Calculated properties

Q: What does DFT-PBEsol give for a (11-20)-oriented surface of Ga2AsBi in R3m (film thickness 6.4 Å)?
A: The vacuum work function is 4.6 eV.

Task: estimate the DFT-PBE result for the (11-20) surface of Rb6PAs in P-6m2 (9.2 Å film) (remark: doubtful).
Answer: vacuum work function 2.3 eV

Task: estimate the vdW-DF-cx result for a (0001)-oriented surface of IrMn3 in P63/mmc (film thickness 4.0 Å) (remark: doubtful).
Answer: vacuum work function 5.2 eV

Q: What does DFT-PBE give for the (001) surface of OsSbS in P21/c (11.6 Å film)?
A: The vacuum work function is 4.6 eV.

Q: What does PW91 give for a (001)-oriented surface of indium metal in Fm-3m (film thickness 21.6 Å)?
A: The vacuum work function is 4.1 eV.
Experiment gives In (tetragonal, I4/mmm) a work function of 4.12 eV.

Q: What does DFT-PBEsol give for a (101)-oriented surface of Pb4Pt in P4/nbm (film thickness 6.7 Å)?
A: The vacuum work function is 3.9 eV.

Q: What does DFT-PBEsol give for a (100)-oriented surface of WMg in Cmmm (film thickness 11.8 Å)?
A: The vacuum work function is 3.7 eV.

Q: What does DFT-PBEsol give for Cl substituting for Te in a sheet of HfSeTe (1 in 12) (remark: doubtful)?
A: The vacuum work function is 4.8 eV.

Task: estimate the DFT-PBE result for a (010)-oriented surface of Ti2HfN3 in C2/c (film thickness 4.6 Å).
Answer: vacuum work function 3.2 eV

Task: estimate the DFT-PBEsol result for a (100)-oriented surface of MoTi3N2 in Imm2 (film thickness 6.3 Å).
Answer: vacuum work function 3.5 eV

Task: estimate the DFT-PBEsol result for a (110)-oriented surface of Cu3Ni2Co in Pmmm (film thickness 8.2 Å).
Answer: vacuum work function 5.0 eV

Q: What does optB86b-vdW give for a (100)-oriented surface of ordered Sc0.8Al0.2N in C2/m (film thickness 13.5 Å)?
A: The vacuum work function is 3.5 eV.

Q: What does DFT-PBEsol give for a (110)-oriented surface of Al2NiRu in P4/mmm (film thickness 6.3 Å)?
A: The vacuum work function is 4.9 eV.

Q: What does DFT-PBE give for a (100) film of VO2 (about 9 Å thick)?
A: The vacuum work function is 5.8 eV.

Q: What does PW91 give for a (0001)-oriented surface of hexagonal close-packed palladium (film thickness 11.4 Å)?
A: The vacuum work function is 5.2 eV.
In the lab, Pd (Fm-3m) shows a work function of 4.97 eV (after 1000 h outgassing at 900 K, photoelectric).

Task: estimate the DFT-r2SCAN result for the (0001) surface of δ-Pd2Al3 in P-3m1 (10.4 Å film).
Answer: vacuum work function 4.1 eV

Q: What does DFT-r2SCAN give for the (010) surface of HfVSi4 in Amm2 (3.6 Å film)?
A: The vacuum work function is 4.6 eV.

Task: estimate the DFT-r2SCAN result for a (010)-oriented surface of MoTiP2 in Imm2 (film thickness 9.8 Å).
Answer: vacuum work function 4.7 eV

Task: estimate the DFT-PBEsol result for a (11-20)-oriented surface of AlB2-type hafnium diboride in P6/mmm (film thickness 7.8 Å).
Answer: vacuum work function 4.3 eV
Measurements on HfB2 (P6/mmm) find a work function of 3.85 eV.

Q: What does r2SCAN+rVV10+SOC give for a (010)-oriented surface of NiPtSi2 in Pmc21 (film thickness 5.9 Å)?
A: The vacuum work function is 4.9 eV.

Q: What does r2SCAN+rVV10 give for a (010)-oriented surface of Mo3NbTaTi in Cmm2 (film thickness 6.8 Å)?
A: The vacuum work function is 4.9 eV.

Task: estimate the DFT-PBE result for a (100)-oriented film of titanium disilicide (approximately 7 Å thick).
Answer: vacuum work function 4.0 eV

Q: What does DFT-PBE give for a (100)-oriented surface of NiRhAs in P4/nmm (film thickness 7.1 Å)?
A: The vacuum work function is 4.8 eV.

Task: estimate the DFT-PBE result for a (010)-oriented surface of PdTeSe in C2/m (film thickness 7.9 Å).
Answer: vacuum work function 4.9 eV